Calculated properties

Experiment gives Al on Si a Schottky barrier for electrons of 0.69 eV (n-type) and a Schottky barrier for holes of 0.58 eV (p-type). Si(110) with an Al overlayer was studied in r²SCAN with HSE06 band edges, where its Schottky barrier height for electrons equals 0.592 eV and its Schottky barrier height for holes equals 0.527 eV.